DFT results

| Crystal | Symmetry | Functional | Result |
|---|---|---|---|
| Ba7Cr(BO3)6 | P-1 | r²SCAN+U | effective mass of holes at an angle of 5° to [101] 8.6 m_e; effective mass of holes at an angle of 7° to [011] 16 m_e; effective mass of holes at an angle of 12° to [110] 28 m_e |
| CsNiNbO2F4 | C2 | r²SCAN+U | hole effective mass along the c axis 3.2 m_e |